First-principles data

Q: What does ωB97M-V//ωB97X-D3(BJ) give for gaseous Mo(NtBu)Cl2⁻ (anion of: (tert-butylimido)dichloromolybdenum) (remark: a ground state's spin is unsure)?
A: The ground-state spin multiplicity is 2.

Task: estimate the B2GP-PLYP-D3(BJ)//ωB97X-D3(BJ) result for the gas-phase ion-pair formation e⁻ + OsCp2 → OsCp⁺ + Cp⁻ + e⁻ (remark: not checked against measurements).
Answer: thermochemical threshold energy at 0 K 11.20 eV

Q: What does RPBE give for Ga on Co's site in hcp Co (P63/mmc) (remark: this method missed its lab check)?
A: The lowest principal value of the elastic dipole (positive if it expands the crystal) is 2.8 eV, the middle principal value of the elastic dipole (positive if it expands the crystal) is 2.8 eV and the highest principal value of the elastic dipole (positive if it expands the crystal) is 3.2 eV.

Task: estimate the r2SCAN meta-GGA result for an O atom (bonded to 2 In and 2 Zn; 3.58 Å from the defect) at an O vacancy holding one H (charge -1; as H on metal; the missing O was bonded to 2 In, 1 Ga and 1 Zn; nearest metals Zn at 2.1 Å, Ga at 2.2 Å, In at 2.6 Å, Ga at 3.2 Å and In at 3.2 Å) in InGaZnO$_{4}$ (amorphous, low density, 4.75 g/cm³) (remark: such values missed their lab check; a learned potential made the glass; it may ionize in a larger cell; metals trap two of the electrons, and in HSE06 such forms are almost never as stable as charge +1; includes a lasting rearrangement of the glass).
Answer: quadrupole coupling C_Q of ¹⁷O 2.56 MHz and field-gradient asymmetry η 0.54

Task: estimate the rev-vdW-DF2//r²SCAN+rVV10 result for the etch step (*Ge)(*GeH)(*Si)Si(OH) + H2O(g) → (*Ge)(*Si)Si(OH)2 + *GeH2 (H2O breaking the Si-Ge dimer bond) on Si$_{0.5}$Ge$_{0.5}$(100)-2×1 with one H saturating the dangling bond of each dimer atom (1.22 nm² surface cell, reaction at Si breaking its 2.46 Å bond, initial-state bond distances 1.66 Å (O), 2.36 Å (Si), 2.40 Å (Ge) and 2.46 Å (Ge)) (remark: r2SCAN+rVV10 missed its lab check on barriers; one random arrangement of the alloy).
Answer: activation barrier (from the adsorbed state) 1.11 eV, transition-state energy (relative to the separated reactants) 0.68 eV and reverse barrier 1.60 eV

Task: estimate the PBEsol + transition-state theory with r²SCAN vibrations result for Pd$_{2}$Si (palladium silicide) (P$\bar{6}$2m) (off-stoichiometric, +0.2 at.% Si) (remark: the same calculation in r2SCAN missed its lab check on diffusion in compounds; the crystal distorts easily, so it may depend on the cell; a lower path may exist).
Answer: Arrhenius activation energy at 300 °C of the net-transport (not tracer) diffusivity of Pd (in the basal plane) 1.45 eV

Q: What does B3LYP-D4/C-PCM with 12 explicit outer waters give for [BaCl(OH)(H$_{2}$O)$_{7}$](aq) (tricapped trigonal prismatic, singlet) (remark: a species often fell apart among outer waters)?
A: The mean bond length from Ba to Cl is 3.177 Å, the mean bond length from Ba to water is 2.875 Å, the mean bond length from Ba to hydroxide is 3.384 Å, the number of hydrogen bonds donated to the outer waters is 10 and the number of hydrogen bonds accepted from the outer waters is 7.

Q: What does HSE06 on r²SCAN+rVV10 geometries give for scandium- and fluorine-doped TiO$_{2}$ anatase (1 Sc in place of titanium and 1 F in place of oxygen in 16 formula units) (minimum-energy configuration among those examined, at zero applied stress) (remark: the same calculation in r2SCAN+rVV10 missed its lab check; these methods wrongly put other TiO2 phases below rutile)?
A: The energy relative to the rutile phase is -78.2 meV per formula unit.

Q: What does a collision-limit estimate on PBE0-D3(BJ) with Lindemann falloff give for the gas-phase reaction Al(hfac)Cl2 → Al(CF3C(O)CHCO)Cl2 + CF3 (hfac: hexafluoroacetylacetonate) (remark: not checked against measurements)?
A: The log10 of an upper bound on the rate constant in s⁻¹ (300 °C, in 100 Pa of N2) is -14.0.

Q: What does scalar-relativistic Hartree-Fock give for an isolated pair of neutral K and Ba atoms (lowest electronic state found, head-on collision, by centre-of-mass energy) (remark: not checked against measurements)?
A: The distance of closest approach (at 1000 eV) is 0.608 Å and the distance of closest approach (at 3000 eV) is 0.4164 Å.

Q: What does a collision-limit estimate on CCSD(T)//PBE0-D3(BJ) give for the gas-phase reaction SeCl(NHMe) → SeCl + NHMe (remark: not checked against measurements)?
A: The log10 of an upper bound on the high-pressure rate constant in s⁻¹ (200 °C) is -9.1, the log10 of an upper bound on the high-pressure rate constant in s⁻¹ (300 °C) is -4.4 and the log10 of an upper bound on the high-pressure rate constant in s⁻¹ (400 °C) is -1.0.

Task: estimate the transition-state theory on r²SCAN+rVV10 result for HfCl4 adsorbed on a full inhibitor layer of CF3COOH (bound by CF3COOH + OH* → C2O2F3* + H2O; 4.2 per nm²), less one molecule per cell, on amorphous HfO$_{2}$ with 6.7×10¹⁴ OH/cm² (surface cell area 1.19 nm², p = 10 Pa) (remark: not checked against measurements; one patch of a glass that a learned potential made; with estimated vibrations).
Answer: log10 of the equilibrium fractional coverage by the intact molecule, ignoring reactions (250 °C) -6.4